{"formula": "hydroxylated α-cristobalite SiO2(101) (single silanols, 4.9 OH/nm²)", "case": "surface O atom (bonded to H and Si, and to Sn of the adsorbate; 0.1 Å above the adsorbate-free surface's top heavy atom) beside intact adsorbed Sn(OMe)4, coverage 0.61 × 10¹⁴ cm⁻²", "xc": "HSE06 ΔSCF on r2SCAN+rVV10 geometries", "remark": "its lab check passed, but had no case like this", "O 1s binding energy (referenced to the vacuum level of the adsorbate-free surface, calibrated to one measured line) [eV]": 539.49, "O 1s core-level shift with respect to the substrate line [eV]": 1.54}